First-principles data

| compound | space group | case | theory | remark | result |
|---|---|---|---|---|---|
| monoclinic HfO2 | P21/c | F on O's site next to S on O's site, charge -1, on the O site with 3 Hf at 2.04 to 2.14 Å, atom: Hf with 5 O at 2.12 to 2.21 Å, 1 F at 2.36 Å and 1 S at 2.36 Å, 2.2 Å from the defect | PBEsol ΔSCF on r2SCAN geometries | such values missed their lab check, which had only other elements; the frozen core may make Hf's shifts 10 to 20% too large; less sure, as charge may have moved towards the hole | E_B(Hf 4f) − E_B(Hf 4f, perfect crystal) -1.37 eV |
| Mo(110)/monoclinic HfO2(010)/Mo(110) with an excess of 5.6 O atoms nm⁻² | - | Hf atom (bonded to 6 O at 2.03 to 2.29 Å; 2.2 Å from the defect's centre; 3.2 Å into the monoclinic HfO2(010) from the electrode's outer plane) at an O vacancy (4.3 Å into the monoclinic HfO2(010) from the electrode's outer plane) in a stack | PBEsol ΔSCF on r2SCAN geometries | atoms' shifts narrowly missed their lab check; one small model of the interface; a lower structure may be missing; without the defect, a final state screened by an electron from the metal, up to 1 eV under the poorly screened one; the frozen core made Hf's shifts 21% too large in test molecules | ΔE_B(Hf 4f) relative to the same atom in the defect-free system -0.45 eV; initial-state Hf 4f binding energy shift relative to the same atom in the defect-free structure -0.31 eV; final-state relaxation contribution to the Hf 4f BE shift vs. the same atom with no defect -0.14 eV |